Computed values

We ran r2SCAN+rVV10 with HSE06 band edges on Fm-3m Fe3Al(110) on Pnma GdScO3(001) (remark: this method failed a lab check: a barrier's change between two metals on one substrate; 4f levels left out) and found that its electron barrier is 2.72 eV and its hole barrier is 3.56 eV.

When the 1L-WS₂/RuAl(110) interface is calculated with r2SCAN+rVV10 with HSE06 band edges (remark: this method failed a lab check: a barrier's change between two contacts, against spectra), the electron barrier is 0.848 eV and the hole barrier is 1.218 eV.

We ran r2SCAN+rVV10 with HSE06 band edges on Cu3Au-type NbIr₃(100)/cubic AgBr(100) (remark: this method failed a lab check: a barrier's change between two metals on one substrate) and found that its electron barrier is 1.03 eV and its hole barrier is 0.91 eV.

When Sn on InGaP2(110) is calculated with r2SCAN with HSE06 band edges (remark: this method failed a lab check: a barrier's change between two contacts on one III–V crystal; this method failed a lab check: a barrier's change between two nitrides or other such compounds on Si or Ge), the electron barrier is 0.87 eV and the hole barrier is 0.86 eV.

When amorphous BaO on GaP is calculated with r2SCAN with hybrid band edges (remark: a learned potential made the glass; this method failed its lab check), the electron barrier is 0.164 eV and the hole barrier is 1.295 eV.

When ZrAg in contact with Ge(100) is calculated with r2SCAN with HSE06 band edges (remark: this method failed its lab check), the electron barrier is 0.51 eV and the hole barrier is 0.14 eV.

We ran r2SCAN+rVV10 with HSE06 band edges on the 1L-MoS₂/Mg(101̄0) interface (remark: this method failed a lab check: a barrier's change between two contacts, against spectra) and found that its electron barrier is 0.363 eV and its hole barrier is 1.715 eV.

When Ti2AlN on SiGe(001) is calculated with r2SCAN with HSE06 band edges (remark: this method failed its lab check), the electron barrier is 0.61 eV and the hole barrier is 0.43 eV.

When Ag(111)/MgSiN₂(010) is calculated with r2SCAN+rVV10 with HSE06 band edges, the electron barrier is 2.97 eV.

Measurements on the interface of Ge with ZrO2 find a conduction band offset of 1.79 eV (ZrO2's edge is the higher, film, oxide grown by PLD, XPS) and a valence band offset of 3.36 eV (in size, XPS). We ran r2SCAN with hybrid band edges on amorphous ZrO₂ on Ge (remark: a learned potential made the glass; this method failed its lab check) and found that its electron barrier is 1.911 eV and its hole barrier is 2.918 eV.

We ran r2SCAN with HSE06 band edges on ZrRu in contact with AlGaN₂(0001) (remark: this method failed its lab check) and found that its electron barrier is 1.05 eV and its hole barrier is 3.14 eV.

When MgB₂ in contact with InGaAs₂(110) is calculated with r2SCAN with HSE06 band edges (remark: this method failed its lab check), the electron barrier is -0.04 eV and the hole barrier is 0.55 eV.

When ZrGe on 4H-SiC(0001) is calculated with r2SCAN with HSE06 band edges (remark: this method failed its lab check), the electron barrier is 1.19 eV and the hole barrier is 1.94 eV.

When TaNi₃ in contact with BeTe(110) is calculated with r2SCAN with HSE06 band edges (remark: this method failed its lab check), the electron barrier is 1.47 eV and the hole barrier is 0.94 eV.

When amorphous Hf₀.₆Ca₀.₄O₁.₃₇N₀.₁₅ on 4H-SiC is calculated with r2SCAN with hybrid band edges (remark: a learned potential made the glass; this method failed a lab check: barrier for electrons), the electron barrier is 0.392 eV.

When P-62m Pd2Si(10-10) on Pn-3m SiC2N4(100) is calculated with r2SCAN+rVV10 with HSE06 band edges (remark: this method failed a lab check: a barrier's change between two metals on one substrate), the electron barrier is 3.21 eV and the hole barrier is 2.35 eV.